Ga$_2$PdLi (Fm-3m, #225), Ge$_{\mathrm{Ga}}$, 1 of 16 replaced by AM05 (remark: doubtful: it includes the strain energy of another functional's geometry) → energy of substitution 0.36 eV
nevskite (BiSe), Cl$_{\mathrm{Se}}$ (site 1 of 3), 1 of 18 replaced by DFT-LDA (remark: doubtful: it includes the strain energy of another functional's geometry) → energy of substitution -0.26 eV
ordered GaSb$_{0.5}$P$_{0.5}$ (P-4m2, #115), As$_{\mathrm{P}}$, 1 of 8 replaced by GGA-PBEsol → energy of substitution 0.02 eV
Ge$_3$N$_4$ (I-43d, #220), Sb$_{\mathrm{Ge}}$, 1 of 12 replaced by RPBE (remark: doubtful: it includes the strain energy of another functional's geometry) → energy of substitution 3.04 eV
TaSiC$_2$ (R3m, #160), Al$_{\mathrm{Si}}$, 1 of 7 replaced by MACE-MPA-0 (machine-learned potential) → energy of substitution -0.33 eV
ordered Si$_{0.625}$Ge$_{0.375}$ (P-43m, #215), As$_{\mathrm{Si}}$ (next to 4 Si), 1 of 40 replaced by r²SCAN → energy of substitution 0.53 eV
SiGe$_3$N$_4$O$_2$ (P1, #1), C$_{\mathrm{N}}$ (site 2 of 4), 1 of 12 replaced by PET-OMat-S+D3(BJ) (machine-learned potential) → energy of substitution 3.09 eV
Bi$_2$Sb$_4$Te$_9$ (P-1, #2), Se$_{\mathrm{Te}}$ (site 3 of 5), 1 of 18 replaced by MACE-MPA-0+D3(BJ) (machine-learned potential) → energy of substitution -0.23 eV
B3Al4NAs6 (Cm), Si substituting for B (site 1 of 3), 1 in 9 by GGA-PBEsol → energy of substitution 0.13 eV
rhombohedral Ca$_3$SiO$_5$ (R3m, #160), N$_{\mathrm{O}}$ (site 6 of 9), 1 of 15 replaced by MACE-MPA-0 (machine-learned potential) → energy of substitution 4.69 eV
Ge$_2$SbAlTe$_5$ (P3m1, #156), I$_{\mathrm{Te}}$ (next to 6 Ge), 1 of 20 replaced by rev-vdW-DF2 → energy of substitution -0.14 eV
MoTaCN (R3m, #160), Ge$_{\mathrm{C}}$, 1 of 7 replaced by PET-MAD-S 1.6 (machine-learned potential) → energy of substitution 2.44 eV